DFT results

Q: What does transition-state theory on optB88-vdW//r²SCAN+rVV10 give for TaCl5 adsorbed on a full inhibitor layer of (dimethylamino)trimethylsilane (bound by SiMe3(NMe2) + H* → SiC3H9* + C2H7N; 0.7 per nm²) on methyl-functionalized amorphous SiO₂ (model of SiOCH) with 2.8 Si-CH₃/nm² and 1.4 OH/nm² (A = 1.45 nm², P = 10 Pa) (remark: not checked against measurements; one patch of a glass that a learned potential made; the slab may have a lower form; with estimated vibrations)?
A: The log10(equilibrium coverage) of the molecularly adsorbed species at 400 °C, as a fraction of sites and with reactions neglected is -8.4.